Computed values

Within r2SCAN+rVV10 on rescaled r2SCAN geometries, B trapped at a vacancy of Ta in Ta2AlC in P63/mmc (remark: not checked against measurements; the lowest interstitial has a host atom off its site, which may take a high barrier to reach; in the undisturbed crystal it would dissolve less, bind to vacancies more strongly and perhaps move faster; a site further from the vacancy may bind it more) is found to have a log₁₀ c$_v$ for 50% B trapping at 100 °C (c$_v$ in vacancies per host atom) of -4.1, a log₁₀ c$_v$ for 50% B trapping at 400 °C (c$_v$ in vacancies per host atom) of -2.9 and a log₁₀ c$_v$ for 50% B trapping at 800 °C (c$_v$ in vacancies per host atom) of -2.3. Within r2SCAN, B trapped at a vacancy of Al in Ti2AlN in P63/mmc (remark: not checked against measurements) is found to have a log₁₀ c$_v$ for 50% B trapping at 100 °C (c$_v$ in vacancies per host atom) of -26.7, a log₁₀ c$_v$ for 50% B trapping at 400 °C (c$_v$ in vacancies per host atom) of -15.7 and a log₁₀ c$_v$ for 50% B trapping at 800 °C (c$_v$ in vacancies per host atom) of -10.6.